Simulation summary

Y3La5Sb8 [R-3m, rhombohedral], +0.75% isotropic strain within the (0001) plane
functional: HSE06
theoretical Eg: 0.0 eV